DFT results

## TS of the ligand exchange TaH2(CH3)Cl2(g) + SiH4(g) → TaH3Cl2(g) + SiH3CH3(g), on the singlet potential energy surface
ωB97X-D3(BJ) results
r_Si–C (forming bond): 2.03 Å
forming-bond Si-C Mayer BO: 0.77

## the second transition state in the aqueous cleavage of the Si-C bond of SiF3-CH2Cl (a cluster model of a low-k film, as made or after a plasma) by HF, 3 further explicit waters, etchant at 1 mol/L, associative path; at this point: Si-C breaks and H transfer
B3LYP-D4/C-PCM results
Si–C distance to the leaving group: 2.360 Å
abs(ν_imag): 1251 cm⁻¹